{"compound": "amorphous In-Ga-Zn oxide (In:Ga:Zn = 1:3:2)", "system": "O atom (neighbours Ga at 1.83 Å (which has 4 O), Ga at 1.87 Å (4 O), Zn at 1.97 Å (4 O); 2.55 Å from the defect) at an O vacancy holding one H (charge +1; as H on metal; the missing O was bonded to 3 Ga and 1 Zn; nearest metals Ga at 1.8 Å, Ga at 2.2 Å, Ga at 2.3 Å, Zn at 2.3 Å and Ga at 2.9 Å)", "method": "HSE06 on r2SCAN geometries", "remark": "such values missed their lab check; a learned potential made the glass", "quadrupole coupling C_Q of ¹⁷O [MHz]": 5.35, "field-gradient asymmetry η": 0.28}
{"compound": "amorphous In-Ga-Zn oxide (In:Ga:Zn = 1:1:4)", "system": "O atom (bonded to 1 Ga and 3 Zn at 1.81 to 2.23 Å), defect-free, quenched sample 1", "method": "r2SCAN with semicore states", "remark": "such values missed their lab check; a learned potential made the glass", "quadrupole coupling C_Q of ¹⁷O [MHz]": -2.28}
{"compound": "amorphous SiO2 with 4.1 OH/nm²", "system": "reaction O-H* + Mo(PhEt)2 → O-Mo(PhEt)(PhEt·H)* (Mo(PhEt)2 = bis(ethylbenzene)molybdenum) at a full inhibitor layer of bis(dimethylamino)dimethylsilane (bound by SiMe2(NMe2)2 + H* → SiC4H12N* + C2H7N; 2.1 per nm²), less one molecule per cell,, 1.45 nm² cell", "method": "r2SCAN+rVV10", "remark": "a spectator ligand has slipped on or left its metal; an unconfirmed saddle; one patch of a glass that a learned potential made; the reference layer relaxed to a lower form; the slab has a lower form", "Bader charge of the reacting O atom at the transition state [e]": -1.45, "Bader charge of the reacting H atom at the transition state [e]": 0.20, "Bader charge of the reacting Mo atom at the transition state [e]": 1.19, "Bader charge of the reacting C atom at the transition state [e]": -0.12}
{"compound": "one CH4 molecule on free-standing monolayer h-BN with a triangular nine-atom hole (six B and three N) whose 9 rim atoms each carry one H", "system": "in its physisorption well", "method": "r2SCAN+rVV10", "distance of its centre of mass from the sheet's mid-plane [Å]": 1.61, "lateral distance of its centre of mass from the defect's centre [Å]": 0.81, "Bader charge of the molecule [e]": 0.00, "shortest distance from the molecule's C to the sheet's H [Å]": 2.66, "shortest distance from the molecule's H to the sheet's H [Å]": 2.28, "longest C-H bond length in the molecule [Å]": 1.092}
{"compound": "wurtzite-type AlN with ytterbium substituted on 8.33% of the cation sites", "system": "stress-free, one quasi-random Al44Yb4N48 cell", "method": "r2SCAN+rVV10", "mean Born effective charge of Al (perpendicular to c) [e]": 2.55, "mean Born effective charge of Al (along c) [e]": 2.70, "mean Born effective charge of Yb (perpendicular to c) [e]": 2.91, "mean Born effective charge of Yb (along c) [e]": 3.17, "mean Born effective charge of N (perpendicular to c) [e]": -2.58, "mean Born effective charge of N (along c) [e]": -2.74}
{"compound": "Bi atom inserted into amorphous Si3N4", "system": "charge +2, Fermi level at mid-gap, mean over cells' lowest sites", "method": "r2SCAN+rVV10 on r2SCAN geometries", "remark": "not checked against measurements; a learned potential made the glass; the guest binds to a flaw of the glass in some cells", "solution energy (against bulk Bi) [eV]": 3.95, "solution energy (against a free Bi atom) [eV]": 1.41}
{"compound": "beta-Si3N4", "system": "yttrium substituting for silicon (Y_Si), in its lowest form at each charge", "method": "DFT (r2SCAN)", "remark": "not checked against measurements", "lowest principal value of the elastic dipole (positive if it expands the crystal) (charge -1, Fermi level at the valence band top) [eV]": 20.3, "middle principal value of the elastic dipole (positive if it expands the crystal) (charge -1, Fermi level at the valence band top) [eV]": 30.2, "highest principal value of the elastic dipole (positive if it expands the crystal) (charge -1, Fermi level at the valence band top) [eV]": 34.0}
{"compound": "monoclinic (P21/c) Hf0.5Zr0.5O2 with Gd on 3.12% of cation sites and F on 1.56% of anion sites", "system": "stress-free, one quasi-random Zr16Hf15GdO63F cell", "method": "hybrid DFT (HSE06)", "mean static permittivity (at fixed strain)": 18.1, "lowest principal static permittivity (at fixed strain)": 15.2, "middle principal static permittivity (at fixed strain)": 18.7, "highest principal static permittivity (at fixed strain)": 20.3}
{"compound": "second intermediate for Si-N bond breaking in Si3N4 wet etching by aqueous HF (cluster model Si(OH)2F-NHSiH3)", "system": "3 further explicit waters, etchant at 1 mol/L, associative path; at this point: adduct", "method": "B3LYP-D4/C-PCM", "Si-N distance (bond to the leaving group) [Å]": 1.985}
{"compound": "cubic In2O3", "system": "lithium substituting for indium (Li_In), charge -2, on the In site with 6 O at 2.13 to 2.23 Å, atom: O with 1 Li at 2.06 Å and 3 In at 2.13 to 2.17 Å, 2.1 Å from the defect", "method": "PBEsol ΔSCF on r2SCAN geometries", "remark": "such values missed their lab check", "core-level O 1s binding-energy shift (relative to the perfect crystal) [eV]": -1.22}
{"compound": "clean W(110)", "system": "reaction Mo(PhEt)2 → C16H19Mo* + H* (by C-H scission; Mo(PhEt)2 = bis(ethylbenzene)molybdenum) at a full inhibitor layer of acetic acid (bound by AcOH → C2H3O2* + ½ H2; 7.4 per nm²), less one molecule per cell,, 1.48 nm² cell", "method": "optB88-vdW//r2SCAN+rVV10", "remark": "not checked against measurements; an unconfirmed saddle", "transition-state energy (relative to the separated reactants) [eV]": 1.51, "activation barrier (from the adsorbed state) [eV]": 2.31, "shift of the transition-state energy by the inhibitor (inhibited less uninhibited surface, each at its best site) [eV]": 4.40}
{"compound": "isolated neutral P–Cs atom pair", "system": "lowest electronic state found, spin-unrestricted", "method": "scalar-relativistic r2SCAN", "net number of unpaired spins (2 Å apart)": 0.00, "net number of unpaired spins (2.2 Å apart)": 0.00, "net number of unpaired spins (2.4 Å apart)": 2, "net number of unpaired spins (2.6 Å apart)": 2}
{"compound": "monolayer of MoS2, then modified (added O: 0.7 per nm²)", "system": "recoil ejection of O from the surface, kick along the outward normal to the O atom, which has 1 O-S bond to the surface and is outermost, 1.40 nm² cell at 0 K, one trajectory after a recoil of 4.231 eV", "method": "r2SCAN molecular dynamics", "magnetic moment within the O's atomic spheres (at 8.63 fs) [μB]": 0.00, "magnetic moment within the O's atomic spheres (at 27.52 fs) [μB]": 1.34, "magnetic moment within the O's atomic spheres (at 48.52 fs) [μB]": 1.48, "magnetic moment within the O's atomic spheres (at 72.52 fs) [μB]": 1.54}
{"compound": "gas-phase reaction BMe3 → BMe2 + Me", "method": "a collision-limit estimate on CCSD(T)//PBE0-D3(BJ)", "remark": "not checked against measurements", "log10 of an upper bound on the high-pressure rate constant in s⁻¹ (200 °C)": -28.5, "log10 of an upper bound on the high-pressure rate constant in s⁻¹ (300 °C)": -20.2, "log10 of an upper bound on the high-pressure rate constant in s⁻¹ (400 °C)": -14.4}
{"compound": "ZrO2 (polar orthorhombic Pca2₁) doped with Ba on 3.12% of the cation sublattice and charge-balanced by vacancies on 1.56% of O sites", "system": "(111) film at -3% biaxial strain, one quasi-random Zr31BaO63 cell, uniform polarization reversal with oxygen crossing the cation planes, through Pbcm", "method": "DFT (r2SCAN)", "remark": "not checked against measurements", "switching barrier [meV per formula unit]": 106.7, "energy of the reversed state relative to the start, with the dopants left in place [meV per formula unit]": -8.6, "spontaneous polarization (half the charge switched along c) [μC/cm²]": 61.7}
{"compound": "monoclinic β-Ga2O3 (C2/m) with 4.17% of the Ga atoms replaced by Ge (1.6×10²¹ cm⁻³)", "system": "periodic array of neutral dopants, site beside 4 O, at the undoped r2SCAN lattice, site symmetry m, no spin-orbit coupling", "method": "HSE06 on r2SCAN geometries", "remark": "this method missed its lab check; another form is close in energy, and other methods may prefer it", "computed change in the band gap on doping (between the host-like band edges) [eV]": -0.268}
{"compound": "titanium-doped Hf0.5Zr0.5O2 in the polar Pca2_1 phase, Ti on 6.25% of cation sites", "system": "(001) film at +3% biaxial strain, one quasi-random Hf15Zr15Ti2O64 cell, single domain, axis 1 the long one and 3 along the polarization as counted from fluorite", "method": "DFT (PBEsol)", "remark": "not checked against measurements", "piezoelectric constant d33,f of a clamped film (along its normal) [pm/V]": -11.24}
{"compound": "dissociative (e,2e) reaction of gas-phase Zn(OAc)2 leading to neutral Zn(OAc) and structurally rearranged OAc⁺", "method": "PBE0-D3(BJ)//ωB97X-D3(BJ)", "remark": "not checked against measurements", "thermochemical threshold energy at 0 K [eV]": 12.09}
{"compound": "the reaction CH3NH2* → CH3NH* + H* on Si-terminated NbSi2(10-12)", "method": "optB88-vdW//rev-vdW-DF2", "remark": "the same calculation in rev-vdW-DF2 missed its lab check", "energy of the transition state relative to the gas-phase reactant [eV]": -0.05}
{"compound": "dissociative attachment of a free electron to MoOClBr (gas phase, products MoClBr⁻ and O)", "method": "ωB97M-V//ωB97X-D3(BJ)", "remark": "not checked against measurements", "thermochemical threshold energy at 0 K [eV]": 4.04}
{"compound": "orthorhombic Pt3Si", "system": "r2SCAN structure, axes c < a < b", "method": "LAK + Boltzmann transport with a constant relaxation time", "remark": "the same calculation in r2SCAN missed its lab check on Hall coefficients for a constant mean free path; a component's sign depends on the scattering that is assumed", "ordinary weak-field Hall coefficient at 295 K (negative if electron-like) (field along a) [×10⁻¹⁰ m³/C]": 9.71, "ordinary weak-field Hall coefficient at 295 K (negative if electron-like) (field along b) [×10⁻¹⁰ m³/C]": 0.192, "ordinary weak-field Hall coefficient at 295 K (negative if electron-like) (field along c) [×10⁻¹⁰ m³/C]": 11.4, "ordinary weak-field Hall coefficient at 295 K (negative if electron-like) (averaged over directions) [×10⁻¹⁰ m³/C]": 7.10}
{"compound": "surface reaction Ta(CO)2_ads → Ta(CO)_ads + CO_ads on TaSi2(10-12), Si termination", "method": "harmonic transition-state theory on RPBE//rev-vdW-DF2", "remark": "the barrier may be too low, as DFT didn't follow the whole path", "log10 of the forward rate constant in s⁻¹ (200 °C)": 5.7, "log10 of the forward rate constant in s⁻¹ (300 °C)": 6.9, "log10 of the forward rate constant in s⁻¹ (400 °C)": 7.7}
{"compound": "precursor complex in the gas-phase ligand metathesis of AlF3 with SiH2Cl2 giving AlHF2 and SiHCl2F", "system": "singlet", "method": "ωB97M-V//ωB97X-D3(BJ)", "remark": "not checked against measurements", "enthalpy at 298 K relative to the separated reactants [kJ/mol]": -59.1}
{"compound": "the Mo adatom on bcc Mo(111)", "system": "ideal cut", "method": "RPBE", "remark": "the same calculation in r2SCAN missed its lab check; this ideal face wouldn't be stable in equilibrium", "migration barrier [eV]": 1.96}
{"compound": "the gas-phase dissociative electron attachment e⁻ + Mn2(CO)10 → Mn(CO)5⁻ + Mn(CO)5", "method": "r2SCAN-D4//ωB97X-D3(BJ)", "remark": "not checked against measurements", "thermochemical threshold energy at 0 K [eV]": -1.11}
{"compound": "amorphous In-Ga-Zn-O (In:Ga:Zn = 3:1:1)", "system": "O atom (bonded to 4 In and 1 Zn at 2.24 to 2.38 Å), defect-free, quenched sample 3", "method": "HSE06 on r2SCAN geometries", "remark": "such values missed their lab check; a learned potential made the glass", "quadrupole coupling C_Q of ¹⁷O [MHz]": -3.06}
{"compound": "gaseous Al(CF3)Cl2", "system": "name: dichloro(trifluoromethyl)aluminium", "method": "B2GP-PLYP-D3(BJ)//ωB97X-D3(BJ)", "vertical ionization energy [eV]": 11.82, "adiabatic ionization energy [eV]": 10.53}
{"compound": "atomic O adsorbed on bare anatase TiO2(101)", "system": "coverage 0.86 per nm²", "method": "RPA@PBEsol//r2SCAN+rVV10", "remark": "not checked against measurements", "adsorption energy (negative if bound) [eV]": -1.72}
{"compound": "amorphous In-Ga-Zn-O (In:Ga:Zn = 1:4:1)", "system": "O atom (bonded to 1 In and 2 Ga at 1.82 to 2.07 Å), defect-free, quenched sample 1", "method": "r2SCAN with semicore states", "remark": "such values missed their lab check; a learned potential made the glass", "quadrupole coupling C_Q of ¹⁷O [MHz]": 6.42}
{"compound": "a-InGaZnO4 (low density, 5.24 g/cc)", "system": "O atom (bonded to 3 In and 1 Zn at 1.96 to 2.35 Å), defect-free, quenched sample 3", "method": "LAK on r2SCAN geometries", "remark": "such values missed their lab check; a learned potential made the glass", "quadrupole coupling C_Q of ¹⁷O [MHz]": 2.62}
{"compound": "gas-phase reaction PH2(NiPr2) → PH2(NHiPr) + propene", "method": "r2SCAN-D4//PBE0-D3(BJ)", "remark": "not checked against measurements", "activation enthalpy at 298 K (one step) [kJ/mol]": 261.6}
{"compound": "hcp Ru(0001) / Mo-terminated A15 Mo3Si(001) junction", "system": "listed from the bottom up, matched at 15:4 surface cells, strained by up to 1.1%, each crystal's close-packed rows turned from the last one's by 14°", "method": "LAK + Landauer transport", "remark": "the same calculation in r2SCAN missed its lab check on sharp joins of pure metals; an idealized interface; may not be converged", "specific resistance [fΩ m²]": 1.25, "mean electron reflection probability (incident from the lower Ru) [%]": 72.5, "mean electron reflection probability (incident from the upper Mo3Si) [%]": 43.1, "Landauer conductance per area [×10¹⁵ S/m²]": 0.4641}